DFT results

HfZrGe2Sb2 in P4mm by r2SCAN => 5d orbital population per Hf atom (occupied states) 3.2, Hf 5d-band center vs. E_F (occupied states) -2.34 eV, 4d orbital population per Zr atom (occupied states) 3.2, Zr 4d-band center vs. E_F (occupied states) -2.03 eV, 4s orbital population per Ge atom (occupied states) 1.4, Ge 4s-band center vs. E_F (occupied states) -8.42 eV
barium silver vanadium telluride (BaAgVTe3) in P2_1/m by r2SCAN+rVV10 => ρλ product along the least favorable axis 245 ×10⁻¹⁶ Ω m², spin polarization P of the electric current 81 %
manganese americium sulfide (MnAmS3) in Pnma by r2SCAN => net magnetization 1.22 T, Fermi-level spin polarization 100 %
C12H14CuN4O5 in C2 by r2SCAN+rVV10 => formation energy -0.37 eV per atom
intermetallic Y2Pt2Bi in P4/mbm by r2SCAN => distance between nearest platinum atoms 2.82 Å, first-neighbor distance r(Y–Pt) 2.94 Å, first-neighbor distance r(Pt–Bi) 3.15 Å
intermetallic Pt2InSn in Pmmn by r2SCAN => orbital-resolved DOS at E_F for Pt 5d (eV⁻¹ per Pt atom) 0.19, orbital-resolved DOS at E_F for In 5s (eV⁻¹ per In atom) 0.070, orbital-resolved DOS at E_F for In 5p (eV⁻¹ per In atom) 0.33, orbital-resolved DOS at E_F for Sn 5s (eV⁻¹ per Sn atom) 0.068, orbital-resolved DOS at E_F for Sn 5p (eV⁻¹ per Sn atom) 0.40
C8H14N4O in P-1 by r2SCAN+rVV10 => electron band mass 5.90 m_e
intermetallic Rh2PdIn3 in P4/mmm by r2SCAN => electric field gradient (EFG) V_zz at rhodium nuclei 1.53 ×10²¹ V/m², asymmetry parameter η of the Rh EFG tensor 0.00, electric field gradient (EFG) V_zz at palladium nuclei 1.56 ×10²¹ V/m², asymmetry parameter η of the Pd EFG tensor 0.00, absolute value of the nuclear quadrupole coupling constant of palladium 24.9 MHz, position of the highest-frequency peak in the palladium NQR spectrum 7.48 MHz